DFT results

[HSE06 on r²SCAN+rVV10 geometries] a free-standing (110) film of 2 cation layers cut from tetragonal (P42/nmc) ZrO2, indexed on a 3.6 × 3.6 × 5.2 Å cell, with 2 × (O replaced by 2 F) on each face per 26 Å² cell (remark: not checked against measurements; the film left that phase as it relaxed, and what it became depends on the search; the k-mesh can miss a band edge): average ionization potential of the two surfaces = 8.70 eV, electron affinity averaged over both surfaces = 2.88 eV, calculated band gap E_g (counting any surface states) = 5.81 eV
[r²SCAN+rVV10] isolated slab with 5 metal-atom layers built from bulk P42/nmc HfO₂ in the (101) orientation, uncapped and unpassivated, modeled in a 1×2 cell, hkl referred to a 3.6 × 3.6 × 5.2 Å unit cell (remark: not checked against measurements; it may have no barrier to the lower form; only metastable; the k-mesh can miss a band edge): average ionization potential of the two surfaces = 7.29 eV, electron affinity averaged over both surfaces = 2.33 eV, calculated band gap E_g (counting any surface states) = 4.95 eV
[r²SCAN+rVV10] a free-standing (001) film of 8 cation layers cut from polar orthorhombic (Pca21) Hf0.5Zr0.5O2, polar axis c, Hf and Zr in alternate planes, in-plane lattice relaxed, with areas as cut, bare, faces named by its polarization as cut (remark: not checked against measurements; the film left that phase as it relaxed, and what it became depends on the search; the k-mesh can miss a band edge): IP of the P+ surface = 8.27 eV, ionization energy of the negative polar surface = 8.26 eV, EA of the positively polarized surface = 3.51 eV, electron affinity of the negative polar surface = 3.50 eV, calculated band gap E_g (counting any surface states) = 4.76 eV